DFT results

ωB97M-V//ωB97X-D3(BJ) gives the dissociation of an isolated SiH2Cl molecule into SiHCl and H⁻ upon capture of a free electron (remark: not checked against measurements) a thermochemical threshold energy at 0 K of 1.61 eV. transition-state theory on r²SCAN+rVV10 gives the reaction O-H* + Hf(MeCp)2Me(OMe) → O-Hf(MeCp)2(OMe)* + CH4 (Hf(MeCp)2Me(OMe) = methoxo(methyl)bis(methylcyclopentadienyl)hafnium) at a full inhibitor layer of (dimethylamino)trimethylsilane (bound by SiMe3(NMe2) + H* → SiC3H9* + C2H7N; 2.8 per nm²) on non-crystalline SiO2 with 4.1 surface OH groups per square nanometer (cell footprint 1.45 nm², gas pressure set to 10 Pa) (remark: not checked against measurements; a structure isn't fully relaxed; from a constrained structure, not a true saddle; one patch of a glass that a learned potential made; the slab has a lower form; with estimated vibrations) a log10 of the prefactor of the reaction from the adsorbed state in s⁻¹ (250 °C) of 11.2 and a log10 of the rate constant of the reaction from the adsorbed state in s⁻¹ (250 °C) of -21.6. r2SCAN gives a Ga atom (bonded to 5 O; to 4 O without the defect; 3.86 Å from the defect) at interstitial H (charge +1; as a hydroxyl; nearest metals Ga at 2.3 Å, Zn at 2.5 Å, Ga at 2.5 Å, Ga at 2.5 Å and Zn at 2.8 Å) in amorphous 1:4:1 indium-gallium-zinc oxide (remark: not checked against measurements; a learned potential made the glass; without the cell's charged background, about 0.2 eV higher per unit of positive charge; with the core hole its sign may differ) an initial-state Ga 1s binding-energy shift (relative to its element's mean in the defect-free film) of 0.01 eV and an initial-state Ga 1s binding-energy shift (relative to the same atom without the defect) of 0.08 eV. harmonic transition-state theory on rev-vdW-DF2 predicts that the bond scission of adsorbed CH3N(C)CH3 that gives CH3N(C)CH2* and H* on ruthenium (0001) (remark: this method missed its lab check on barriers) has a log10 of the forward rate constant in s⁻¹ (200 °C) of 5.2, a log10 of the forward rate constant in s⁻¹ (300 °C) of 6.5, a log10 of the forward rate constant in s⁻¹ (400 °C) of 7.4 and a log10 of the backward rate constant in s⁻¹ (300 °C, per site at unit coverages) of 5.7. ωB97X-D3(BJ) gives the transition state of the gas-phase ligand exchange Pt(CH3)3Cp + AlH3 → PtH(CH3)2Cp + AlH2(CH3) (2-step reaction in the singlet state, step 1) a Pt-C distance (bond that the reaction breaks) of 2.11 Å, a Pt-C Mayer bond order (bond that the reaction breaks) of 0.79, a Al-H distance (bond that the reaction breaks) of 1.59 Å, a Al-H Mayer bond order (bond that the reaction breaks) of 0.80, a Pt-H distance (bond that the reaction forms) of 2.39 Å and a Pt-H Mayer bond order (bond that the reaction forms) of 0.12. RPBE//rev-vdW-DF2 gives the reaction NH* + O* → OH* + N* on Si-terminated CoSi2(111) precovered with 5.4 SiCl per nm² (surface cell area 1.12 nm²) (remark: only an estimate, as no saddle converged; the top lies below the separated reactants or products) an energy of the transition state less that on the clean surface, both relative to the gas of 0.06 eV. rev-vdW-DF2 gives one Au atom on free-standing monolayer 1H-NbS2 with one S vacancy in the upper face (where it lands from above, in a periodic sheet of 47 atoms) a work function (on the atom's side) of 6.01 eV. HSE06 on r²SCAN geometries gives a Ga atom (bonded to 5 O at 1.91 to 1.99 Å) in amorphous 2:1:2 indium-gallium-zinc oxide (quenched sample no. 1, free of defects) (remark: such values missed their lab check; a learned potential made the glass) a quadrupole coupling C_Q of ⁷¹Ga of 10.5 MHz. transition-state theory with Eckart tunneling on PBE0-D3(BJ)//ωB97X-D3(BJ) gives the gas-phase ligand exchange Pt(CH3)2(cod) + AlH3 → PtH(CH3)(cod) + AlH2(CH3) (cod: 1,5-cyclooctadiene) (remark: not checked against measurements; one step's saddle wasn't found in DFT; overstated, as the saddle lies below the reactants) a log10 of the rate constant in cm³ molecule⁻¹ s⁻¹ (100 °C, high-pressure limit) of -9.4, a log10 of the rate constant in cm³ molecule⁻¹ s⁻¹ (200 °C, high-pressure limit) of -9.4, a log10 of the rate constant in cm³ molecule⁻¹ s⁻¹ (300 °C, high-pressure limit) of -9.5 and a log10 of the rate constant in cm³ molecule⁻¹ s⁻¹ (400 °C, high-pressure limit) of -9.9. rev-vdW-DF2 predicts that AlH3 on the Al-terminated (110) surface of Al3Ta (remark: this method missed its lab check on binding energies) has a harmonic free energy of adsorption at 10 Pa (200 °C) of -0.89 eV, a harmonic free energy of adsorption at 10 Pa (300 °C) of -0.64 eV and a harmonic free energy of adsorption at 10 Pa (400 °C) of -0.39 eV. r²SCAN+rVV10 predicts that wurtzite Al0.67Sc0.33N containing 4.17 at.% gadolinium relative to total cations (unstressed single-domain crystal, disorder represented by a single Al30Sc16Gd2N48 quasirandom cell) (remark: not checked against measurements) has a piezoelectric constant e33 of 2.58 C/m², a piezoelectric constant e31 of -0.74 C/m², a piezoelectric constant e15 of -0.26 C/m² and a piezoelectric constant e31,f of a clamped film of -2.46 C/m². ωB97M-V/SMD//B3LYP-D4 predicts that the oxidation of the In–Sb bond in the InSb cluster model InCl2(H2O)-SbH2 by Br2 in aqueous solution (concerted oxidation with 3 additional explicit waters, etchant concentration 1 mol L⁻¹) (remark: this method missed its lab check; the change with temperature is unreliable; rough, as its top isn't a saddle; B3LYP-D4 and ωB97M-V disagree, so the saddle may be misplaced; the metal has fewer neighbors than in many solids, so may react far more easily than its film; the metal may hold too few waters; ωB97M-V's barriers on metals are below measured ones) has a Gibbs energy barrier at 80 °C (largest rise from the reactants or any minimum reached first) of 55.4 kJ/mol and a log10 of the Eyring rate per bond in s⁻¹ (80 °C, 1 mol/L of etchant) of 4.7.